Computed values

crystal; system; method; remark; energy of the activated complex relative to the reactant in the gas phase [eV]
HCOOH* → HCOO* + H* on EtCp-precovered Ru(0001) (1.9 EtCp/nm²); 1.59 nm² cell; optB88-vdW//rev-vdW-DF2; "the same calculation in rev-vdW-DF2 missed its lab check on clean surfaces' barriers; any barrier to entering the layer is left out"; -0.69
the reaction SiH4* → SiH3* + H* on Mo(110) precovered with 2.9 (CH3)3CN per nm²; 1.75 nm² cell; optB88-vdW//rev-vdW-DF2; the same calculation in rev-vdW-DF2 missed its lab check on clean surfaces' barriers; -1.91